optB88-vdW//r2SCAN+rVV10 predicts that RuO4 adsorbed on a full inhibitor layer of 1,3-dimethylimidazol-2-ylidene (bound by IMe → C5H7N2* + ½ H2; 3.4 per nm²) on clean Cu(111) surface (1.48 nm² cell) (remark: not checked against measurements; the inhibitors move aside, over an unknown barrier) has a molecular ΔE_ads (negative for binding) of -2.62 eV.

RPBE on r2SCAN+rVV10 geometries gives Au adatom on freestanding pristine 1H-WSe2 monolayer, biaxially stretched by 4% (remark: not checked against measurements) an energy barrier for passing through the monolayer from the landing site of 2.63 eV.

HSE06 (relaxed in HSE06) predicts that oxygen vacancy in amorphous In–Ga–O (In:Ga = 1:1) (180-atom sample no. 4) (remark: a learned potential made the glass; not checked against measurements; the RPA puts such levels lower in energy; corrected for the glass's own relaxation) has a trap depth below EC of the (+2/0) level, with the energetically preferred site taken for each charge of -0.01 eV.

RPBE predicts that oxygen at the coincidence-lattice interface of rhodium (111) with the (0001) face of β-phase Si3N4 (one solute atom per 1.56 nm², matched at 25:3 surface cells, rotated by 30°, Si3N4 strained by 2% and 2%) (remark: not checked against measurements; an idealized interface, with no sites tried inside the Si3N4) has an E_seg at the most stable segregation site, relative to an interstitial site in bulk Rh (negative if bound) of -2.62 eV.

r2SCAN predicts that interstitial H in amorphous In-Ga-Zn oxide (In:Ga:Zn = 5:1:6) (charge -1, with H bonded to In at 1.87 Å, In at 2.08 Å, and 2.58 Å from the nearest O) (remark: a learned potential made the glass; this method's wavenumbers just missed their lab check) has a top harmonic frequency among the H vibrations of 1429 1/cm and a Bader charge on H of -0.47 e.

r2SCAN-D4//ωB97X-D3(BJ) predicts that the gas-phase ion-pair formation e⁻ + ZrCl3(OPh) → ZrCl3⁺ + OPh⁻ + e⁻ (remark: not checked against measurements) has a thermodynamic threshold (T = 0 K) of 9.71 eV.

harmonic transition-state theory on optB88-vdW//rev-vdW-DF2 gives C2H2(ads) → CHC(ads) + H(ads) on Si-terminated Mo5Si3(110) (remark: the same calculation in rev-vdW-DF2 missed its lab check on barriers) a log10 of the rate constant of the forward reaction in s⁻¹ at 200 °C of -3.1, a log10 of the rate constant of the forward reaction in s⁻¹ at 300 °C of -0.2, a log10 of the rate constant of the forward reaction in s⁻¹ at 400 °C of 1.9, a log10(k_rev/s⁻¹) at 300 °C, per site at unit coverages of 2.1 and a log10 of the reactive sticking coefficient at 300 °C of 0.0.

HSE06 gives the H_O defect in alpha-beryllium oxide a r_min(H–Be), charge state q = +1 of 1.78 Å, a distance of the H atom from the lattice site, charge +1 of 0.04 Å, a r_min(H–Be), charge state q = -1 of 1.37 Å and a distance of the H atom from the lattice site, charge -1 of 1.71 Å.

LDA gives anatase TiO2 with 1 Ta for Ti and 1 N for O in 16 formula units (lowest arrangement found, stress-free, space group Pm, the ideal anatase cell's axes a ≤ b) (remark: the same calculation in PBEsol on the r2SCAN+rVV10 structure missed its lab check) an optical dielectric constant along the a axis of 6.83, a high-frequency dielectric constant along b of 7.11 and an optical permittivity ε∞ along c of 6.33.

PBEsol gives the S_i defect in ferroelectric orthorhombic hafnium oxide (in the lowest form on its migration path) (remark: a rival form or path lies close; not checked against measurements) a relaxation volume at charge +2, Fermi level at the top of the valence band of 13.2 Å^3 and a relaxation volume ΔV_rel of the +2 charge state, Fermi energy at the conduction band edge of 16.8 Å^3.

r2SCAN-D4//ωB97X-D3(BJ) predicts that the dissociation of an isolated IrF(NH2) molecule into Ir(NH2) and F⁻ upon capture of a free electron (remark: not checked against measurements; a ground state's spin is unsure) has a thermodynamic threshold (T = 0 K) of 1.63 eV.

PBE0-D3(BJ)//ωB97X-D3(BJ) predicts that GaHBr → GaBr + H (gas phase) (remark: not checked against measurements) has a D_0 of 0.99 eV.

r2SCAN + harmonic transition-state theory predicts that diffusion of interstitial bromine in rhodium (Rh) (Fm-3m) (remark: not checked against measurements; the small cell strains the interstitial, raising its energy; the small cell strains the saddle, raising its energy; most of the impurity would be trapped at vacancies, so a measured diffusivity would be lower) has a base-10 logarithm of the diffusivity D (m²/s) at 100 °C of -23.1, a base-10 logarithm of the diffusivity D (m²/s) at 400 °C of -15.4, a base-10 logarithm of the diffusivity D (m²/s) at 800 °C of -11.8, a diffusion Ea (local Arrhenius slope, 400 °C) of 1.29 eV and a base-10 logarithm of the Arrhenius prefactor for diffusion in m²/s at 400 °C of -5.7.

r2SCAN+rVV10 gives anatase TiO2 co-doped with 1 Ca substituting for Ti and 2 interstitial H per 8 formula units (lowest arrangement found, stress-free, space group P1, the ideal anatase cell's axes a ≤ b) (remark: not checked against measurements; includes local shifts around the defects) a site-averaged Ti polar displacement δa of 0.003 Å, a mean Ti polar displacement ⟨ub⟩ of 0.039 Å and a mean polar displacement Δ_Ti along c of 0.044 Å.

HSE06 on r2SCAN geometries gives a Ga atom (neighbours O at 1.80, 1.81 and 1.86 Å; H at 1.67 Å; nearest metal Zn at 3.05 Å; 1.67 Å from the defect) at an O vacancy holding two H (charge +2; as one H on metal and a hydroxyl; the missing O was bonded to 2 In, 1 Ga and 1 Zn; nearest metals Ga at 1.9 Å, Zn at 2.1 Å, In at 2.3 Å, In at 2.5 Å and Zn at 3.3 Å) in non-crystalline InGaZnO4 formed by cooling at 3 kelvin per picosecond (remark: such values missed their lab check; a learned potential made the glass; the sign means little, as η is near 1) a NQCC C_Q for Ga-71 of 15.2 MHz and an asymmetry ηQ of the quadrupole coupling tensor of 0.94.

r2SCAN gives the Σ3 (111)[1-10] symmetric tilt CSL boundary in CsCl-type RhAl with Rh substituted by Co (substituting on the most open Rh site, one solute atom per 0.61 nm²) (remark: not checked against measurements) an energy of the segregated solute minus that of the solute on a substitutional site in bulk RhAl of 0.51 eV.

PBEsol predicts that LaAlO3 perovskite ((001) film at 0% biaxial strain, space group P-1) (remark: not checked against measurements; its symmetry isn't settled) has a total-energy difference (strained minus stress-free cell) of 0.4 meV per formula unit and an average in-plane stress (tensile positive) of 0.3 GPa.

transition-state theory on optB88-vdW//r2SCAN+rVV10 (no better than guessing on published processes) gives the initial uptake of bis(ethylbenzene)molybdenum after the inhibitor butanal (100 Pa; a full layer wherever it stays) on adsorbate-free Mo(110) against non-crystalline Si3N4 with 4.3 NH2 and 4.3 NH per square nanometre (precursor at 10 Pa) (remark: r2SCAN+rVV10 missed its lab check on sticking probabilities; first steps on ideal surfaces, not a film's selectivity; one patch of a glass that a learned potential made; the slab has a lower form; this approach missed its lab check on selectivity; uptake on Mo(110) may be too high; uptake on Si3N4 is rough) a decadic logarithm of the uptake rate ratio r(Mo(110))/r(Si3N4) at 150 °C of -16.2, a decadic logarithm of the uptake rate ratio r(Mo(110))/r(Si3N4) at 250 °C of -13.0 and a decadic logarithm of the uptake rate ratio r(Mo(110))/r(Si3N4) at 350 °C of -10.8.

transition-state theory on rev-vdW-DF2//r2SCAN+rVV10 predicts that the reaction pyridine → C5H4N* + H* (by C-H scission) on OH-terminated wz-CoO(0001), 5.7 bridge-bonded OH per nm², a model for cobalt's native oxide (1.40 nm² cell, gas at 10 Pa) (remark: this method missed its lab check on sticking probabilities; a lower path may exist; includes a rearrangement of the surface; other bonds change too; this method nearly closes the oxide's gap) has an Arrhenius activation energy referenced to the adsorbed state at 250 °C of 0.79 eV, a log10 of the surface reaction rate constant relative to the adsorbed state, k in s⁻¹, T = 250 °C of 5.3 and a log10(forward TOF / s⁻¹) at 250 °C, without the back reaction of 2.1.

one-shot HSE06 on r2SCAN+rVV10 orbitals and geometries gives a slab model of the tetragonal ZrO2 (101) surface (P42/nmc, free-standing, 6 cation layers) (indexed on a 3.6 × 3.6 × 5.2 Å cell, bare, doped with 1 Al for Zr and 1 interstitial H per 45 Å² cell, dopants in the second cation layer) (remark: not checked against measurements; the k-mesh can miss a band edge) an ionization potential (IP) at the face nearest the dopants of 7.64 eV, an ionization energy I of the face farther from the dopants of 7.90 eV, an electron affinity Eea of the film face nearer the dopant atoms of 2.23 eV, an E_vac − E_CBM at the far surface of 2.49 eV and a calculated bandgap (counting any surface states) of 5.41 eV.

a collision-limit estimate on ωB97M-V//PBE0-D3(BJ) predicts that the gas-phase reaction PdMe2(PMe3)2 → PdMe2(PMe3) + PMe3 (remark: not checked against measurements) has an upper-bound log10 k(p→∞) at 200 °C, with k in s⁻¹ of 4.6, an upper-bound log10 k(p→∞) at 300 °C, with k in s⁻¹ of 7.3 and an upper-bound log10 k(p→∞) at 400 °C, with k in s⁻¹ of 9.1.

rev-vdW-DF2//r2SCAN+rVV10 gives the reaction O-SiMe2(NMe2)* + H2 → O-SiHMe2* + HNMe2 (co-reactant's ligand exchange; following O-H* + SiMe2(NMe2)2 → O-SiMe2(NMe2)* + HNMe2; the grafted Si is bonded to one O of the surface) on α-cristobalite SiO2(101) with 4.9 single silanols per nm² (1.63 nm² cell) (remark: r2SCAN+rVV10 missed its lab check on barriers) a barrier height referenced to the adsorbed state of 2.09 eV, an apparent barrier referenced to separated reactants of 2.02 eV and a barrier for the back reaction of the adsorbed products of 1.25 eV.

PBEsol ΔSCF on r2SCAN+rVV10 geometries gives a surface Ni atom (bonded to 6 Si, and to Ru of the adsorbate; 1.5 Å below the adsorbate-free surface's top heavy atom) beside reacted RuO4 (split into O3Ru (on Ni and Si) and O (on Si)) on clean NiSi(010) surface (indexed in Pnma with b as the shortest axis) (coverage 0.89 per nm²) (remark: its lab check passed, but had no case like this; the thin slab distorts; the surface is metastable, as it has a lower form; other products may be lower) a Ni 2p3/2 core-level shift with respect to the substrate line of -0.25 eV.

rev-vdW-DF2 predicts that Ru_3 adsorbed on a 2D h-BN monolayer (lowest form found, unreacted with the surface) (remark: the same calculation in r2SCAN+rVV10 missed its lab check) has a per-atom dissociation energy of the supported cluster into isolated adatoms of 1.90 eV, an adatom detachment energy (one atom, final state an isolated adatom) of 3.16 eV, an energy per atom relative to the bulk metal of 4.07 eV and a binding energy per atom relative to free atoms (positive = bound) of 3.09 eV.